ilmenite-type magnesium metagermanate (0001) surface (R-3, No. 148) | r2SCAN meta-GGA | ionization potential: 5.8 eV
LiGe (P2/m, No. 10) | r2SCAN meta-GGA | shear modulus: 36 GPa | Young's modulus: 87 GPa